hybrid DFT (HSE06) predicts that the point defect Au_{Zr} in monoclinic O₂Zr (P2₁/c) (charge -2, spin 1/2, about C1 symmetry, nucleus: Zr with 7 O at 2.00 to 2.28 Å, 3.67 Å from the atom with the most spin) (remark: hardly checked against measurements for such a metal; the isotropic part is numerically unsure by about 3 MHz; the isotropic part lacks core polarization) has an isotropic component of the ⁹¹Zr hyperfine tensor of -6.46 MHz.